Computed values

Within LAK, Pb5GeO8 (space group P-1) (-2% biaxial strain in the (001) plane) is found to have a computed band gap of 2.84 eV.